Computed values

formula, system, method, remark, result
"thermal ALD of Mo on Mo(110) from MoH2(EtCp)2, then O3, then H2", "doses: 10 Pa for 2 s then 100 Pa for 10 s then 100 Pa for 10 s, with 5 s purges", a mean-field microkinetic model on r²SCAN+rVV10//rev-vdW-DF2 (worse than guessing on published processes), "this model missed its lab check; the precursor already loosens a ligand as it lands; the model has no sink for the precursor's carbon, so any that stays limits growth; saturation is unsure, as dense layers rebuild the surface; self-limited growth, with solid MoO2 favoured", net Mo deposition per ALD cycle at 300 °C 1.5 atoms/nm²; net Mo deposition per ALD cycle at 400 °C 1.6 atoms/nm²
thermal ALD cycle MoF5 → purge → SiH3N(CH3)2 → purge for Mo3Si on the Si-terminated (110) surface of Mo3Si, "doses: 10 Pa for 2 s then 100 Pa for 10 s, with 5 s purges", a mean-field microkinetic model on rev-vdW-DF2 (worse than guessing on published processes), "this model missed its lab check; growth from the precursor alone may be false; some by-products' volatility is assumed; saturation is unsure, as dense layers rebuild the surface; by-products leave only because the model's crowding weakens their binding; self-limited growth, off the film's composition, with solid C favoured; the outcome rests on a by-product's vapour pressure, which is very unsure", net Mo deposition per ALD cycle at 100 °C 0.27 atoms/nm²; net Si deposition per ALD cycle at 100 °C 0.54 atoms/nm²
Mo(PF3)6/SiCl4/H2 thermal ALD of MoSi2 (dosed in that order) on Si-terminated t-MoSi2(112) (t = tetragonal), "doses: 10 Pa for 2 s then 100 Pa for 10 s then 100 Pa for 10 s, with 5 s purges", a mean-field microkinetic model on RPBE//rev-vdW-DF2 (worse than guessing on published processes), "this model missed its lab check; no growth of MoSi2; that may be false, as this functional puts deposition too far uphill", net Mo deposition per ALD cycle at 400 °C 0.00 atoms/nm²; net Si deposition per ALD cycle at 400 °C 0.00 atoms/nm²